Within DFT-HSE06, SrAg₂CoF₈ (space group P1) is found to have a calculated least direct gap of 2.17 eV.
Within DFT-HSE06, V2Cl3F (space group C2/m) is found to have a calculated least direct gap of 4.27 eV.
BaWF₅ (space group C2/c) was studied in DFT-HSE06, where its calculated least direct gap equals 3.10 eV.
Within DFT-HSE06, Y₂SiO₄Se (space group Pbcm) is found to have a calculated least direct gap of 3.65 eV and a calculated band gap with spin-orbit coupling of 3.59 eV.
C₇H₆FNO (space group P2₁/c) was studied in DFT-HSE06, where its calculated least direct gap equals 4.78 eV and its calculated band gap with spin-orbit coupling equals 4.72 eV.
Within DFT-HSE06, BaAl₂P₂ (space group P2₁/c) is found to have a calculated least direct gap of 1.64 eV and a calculated band gap with spin-orbit coupling of 1.55 eV.
Within DFT-HSE06, HfVI6 (space group P-31m) is found to have a calculated least direct gap of 2.55 eV and a calculated band gap with spin-orbit coupling of 2.44 eV.
MgCoSn₂V₃(PO₄)₆ (space group P1) was studied in DFT-HSE06, where its calculated least direct gap equals 1.85 eV and its calculated band gap with spin-orbit coupling equals 1.84 eV.